Computed values

formula & system & functional & shortest bond from adsorbate Mo to surface Mo [Å] & shortest bond from adsorbate Mo to surface Al [Å] & shortest bond from adsorbate N to surface Al [Å] & shortest bond from adsorbate N to surface Mo [Å] & longest C-C bond length within the adsorbate [Å] & longest Mo-N bond length within the adsorbate [Å] \\
\hline
Mo((CH3)3CN)2(N(CH3)2)2 adsorbed on Mo(321) precovered with 5.4 Al per nm² & 1.67 nm² cell & rev-vdW-DF2 & 2.69 & 2.90 & 1.94 & 2.07 & 1.56 & 2.37 \\